Calculated properties

Compound  Space group  Theory  Wavenumber of the lowest-lying optical phonon at the Brillouin zone centre (negative if imaginary) [cm^-1]
TiPd2In  #225  BEEF-vdW  93.55